Formula & Symmetry & Case & Theory & Remark & Result \\
\hline
CuSnBiSe₃ & P2₁/m, monoclinic & neutral Cu antisite on the Sn site (CuSn), pure-element reservoirs, 24-atom supercell & DFT-r2SCAN & - & formation energy E_f 1.10 eV \\
Cu₆MoO₈ & Pm3̄, cubic & - & DFT-r2SCAN & - & a-axis lattice constant 5.432 angstrom \\
Ca3In4Ge2 & P31m & neutral In vacancy (9-fold site), 27-atom cell, from the pure elements & DFT-HSE06 & doubtful: it includes the strain energy of another functional's geometry & formation energy E_f 0.34 eV \\
MgTe & P4₂/mnm, tetragonal & neutral Te-site vacancy (VTe), 32-site supercell, μ_Mg at the Mg-rich limit & SG4 & - & formation energy E_f 1.80 eV \\